First-principles data

According to r2SCANh, CrRhO3 (R-3) has a calculated Eg of 2.95 eV.
According to r2SCAN+rVV10, NaSn2Sb2 (R-3m) has a calculated Eg of 0.00 eV.
At the r²SCAN level, NaLiHfN2 (P3m1, No. 156) shows a calculated Eg of 1.76 eV.
At the HSE06+D3 level, Bi2SeS2 (R-3m, No. 166) shows a calculated Eg of 1.41 eV.
At the HSE level, TlCdClF2 (P4mm, No. 99) shows a calculated Eg of 3.66 eV.
At the HSE level, thallium tellurite (P-1, No. 2) shows a calculated Eg of 3.14 eV.
At the HSE level, quartz-type germanium oxide shows a calculated Eg of 5.46 eV. Measurements on it find a band gap of 6.6 eV (hexagonal, quartz type).
According to HSE, Sr5LaAlHf3Ge2O18 (Cm, No. 8) has a calculated Eg of 6.41 eV.